Simulation summary

- Ga₄PBi₂Sb (space group I4̄2m), uniaxially strained by +3% along [001]: PET-MAD-S 1.6 (machine-learned potential) E_strain 4.255 meV per atom, uniaxial stress (+ tensile, − compressive) 1.630 GPa
- Sn2PO4Cl (space group Ama2), -1.6% biaxial strain in the (001) plane: PET-OMAD-S (machine-learned potential) E_strain 2.458 meV per atom, ⟨σ_∥⟩ (tension positive) -1.453 GPa
- CsRbCu2Hf2N4 (space group I-42m), +1.5% biaxial strain in the (001) plane, other dimensions held: optB88-vdW E_strain 5.931 meV per atom, ⟨σ_∥⟩ (tension positive) 3.186 GPa
- AlGa₂N₃ (space group P3m1), +2.4% strain along [0001], no Poisson relaxation: DFT-LDA E_strain 8.052 meV per atom, uniaxial stress (+ tensile, − compressive) 9.707 GPa